Calculated properties

Formula; Symmetry; Method; Result
Ca2Hg6S5Se3; P3m1; PET-OMat-S+D3(BJ) (machine-learned potential); formation enthalpy -0.58 eV atom⁻¹
trigonal Sn₃Cl₄Br₂; P3̄m1, no. 164; DFT (LDA); theoretical band gap 1.95 eV
trigonal lithium scandium arsenide (Li₃ScAs₂); P3̄m1, no. 164; HSE12; theoretical minimum direct band gap 1.616 eV
monoclinic Sn₅S₂SeTe₂; C2/m, no. 12; PET-OMat-S (machine-learned potential); bulk modulus B 45 GPa